Computed values

formula; symmetry; case; experimental value; theory; remark; CBM depth below vacuum [eV]
Ge5S2SeTe2; Cm, #8; (010) surface plane, 5.9 Å thick; -; DFT-PBEsol; -; 4.6
Bi2Te3; R3m, #160; freestanding sheet, 3L; Bi2Te3 (R-3m): electron affinity = 5.2 eV; rVV10; doubtful; 4.8
HfSSe; -; neutral Se-on-Hf antisite (Se_Hf) (next to 2 S and 4 Se) in a sheet, periodic cell with 36 atoms; -; DFT-r2SCAN; -; 5.0
KZnP; -; film with its surfaces parallel to the (11-20) planes, around 8 angstroms thick, outermost potassium swapped out for sodium; -; N12-SX; -; 2.6
Sn2HgS3; I4/mmm, #139; (100) surface plane, 8.1 Å thick; -; DFT-r2SCAN; -; 3.5
Cs2RbScF6; -; film with its surfaces parallel to the (110) planes, thickness: approx. 13 Å, indexing: ordered cell; -; DFT-HSE06; -; 1.2
La3NTeSe; P21/m, #11; (110) surface plane, 3.8 Å thick; -; DFT-r2SCAN; -; 2.6
ThRhSb; F-43m, #216; (110) surface plane, 11.7 Å thick; -; TASK; -; 2.6